amorphous InGaZnO4 (cooled at 270 K/ps), In atom (bonded to 5 O at 2.05 to 2.22 Å), defect-free, quenched sample 8
functional: HSE06 on r2SCAN geometries
remark: such values missed their lab check, which had only other elements; a learned potential made the glass
quadrupole coupling C_Q of ¹¹⁵In: 284 MHz